Simulation summary

Formula, Symmetry, Case, Theory, Remark, Result
SrCuNiAs2(100), I-4m2, 4.1-Å-thick slab, PBEsol, -, work function 3.7 eV
Be2YN2Br, P-6m2, "Te on the Br site (Te_{Br}), on 1 of 4 sublattice sites", PET-OMat-S (machine-learned potential), -, substitution energy 1.1 eV
MgYGa(10-10), P-62m, 18.5-Å-thick slab, PBEsol, -, density of states within about 0.2 eV of the Fermi level 0.497 states/eV per atom
β-cobalt monoaluminide(110), -, 22.2-Å-thick slab, PBE, -, work function 4.9 eV
Sn2SiGeO8, Immm, "neutral Sn vacancy defect (Vac_{Sn}), supercell of 24 atoms", LDA, doubtful, net spin moment of the cell 3.958 μB; largest spin moment on one atom 0.674 μB
NaLaZn3CdP4, Pm, -, PBEsol, -, mean electron mass 0.31 electron masses
Nb2C, P-3m1, "(10-10) surface, 13.6 Å film", PBEsol, -, work function 3.3 eV
In3AlGa2P3As3, P31m, -, GFN1-xTB (tight binding), -, bulk modulus 64 GPa
InGaS2, R3m, "sheet, 4 layers", r2SCAN+rVV10, doubtful, ionization potential 6.6 eV
PbGeO2, Pc, "sheet, 1 monolayer", MACE-MPA-0 (machine-learned potential), doubtful: it includes the strain energy of another functional's geometry, energy of formation -1.3 eV per atom
GeSiO4, P21/c, "neutral O interstitial, 36-atom cell", PBEsol, -, largest shift of a host atom 0.814 Å
TiSeS, P-3m1, -, PBEsol, -, density of states within about 0.4 eV of the Fermi level 0.291 states/eV per atom
Heusler LiPd2Ge(110), -, 8.5-Å-thick slab, WC, -, density of states within about 0.2 eV of the Fermi level 0.391 states/eV per atom
Ga2SeS, P-3m1, -, PBE+D3(BJ), -, computed smallest direct gap 1.194 eV
SrHfSb2Te2, Pmm2, "neutral Sr-on-Te antisite (Sr_{Te}) (9-fold site), 24-atom supercell, -0.75% in-plane biaxial strain, (100)-oriented in the ordered crystal's frame, pure-element reservoirs", PBEsol, -, defect formation energy 1.6 eV
CdZrSb2, P3m1, "neutral Sb vacancy defect (Vac_{Sb}) (8-fold site), 36-atom cell, chemical potentials of the pure elements", PET-OMat-S+D3(BJ) (machine-learned potential), -, defect formation energy 1.3 eV
ThCo2Si2, I4/mmm, "Al on the Si site (Al_{Si}), on 1 of 10 sublattice sites", PBEsol, "doubtful: the average over energy may be far from the value at the Fermi level itself, and can even change the other way", spin polarisation near the Fermi level 16.03 %
Ta5NbO15, P1, -, HSE06@PBE, -, computed band gap 4.9 eV
paraelectric caesium dihydrogen phosphate, -, "neutral Cs vacancy defect (Vac_{Cs}), supercell of 32 atoms", rev-vdW-DF2, doubtful: the cell's symmetry or starting geometry may have kept it from a lower structure, largest spin moment on one atom 0.148 μB
tetragonal bismuth(III) oxybromide, -, "sheet, 1 monolayer", HSE06@PBE, -, electron affinity 4.5 eV
tetragonal scheelite bismuth vanadium tetraoxide(001), -, 11.6-Å-thick slab, HSE03, -, electron affinity 4.8 eV
LaPd2Zn, P6_3/mmc, "neutral interstitial C atom (C_{i}), 32-atom cell, chemical potentials of the pure elements", PBE, doubtful: it includes the strain energy of another functional's geometry, defect formation energy 2.6 eV
Cd3ZnTeSe3, R3m, -, Stillinger-Weber (force field), -, transverse speed of sound in a polycrystal 2.244 km/s; elastic Debye temperature 245.5 K
Sn2Ge3Si7, P3m1, -, r2SCAN, -, lattice constant a 3.993 Å; lattice constant c 19.92 Å